Calculated properties

## CHCHCHCHCH* + O* → CHCHCCHCH* + OH* step on the (100) surface of Rh
r2SCAN+rVV10//rev-vdW-DF2 results
remark: the same calculation in rev-vdW-DF2 missed its lab check
reaction barrier referenced to the separately adsorbed reactants: 1.36 eV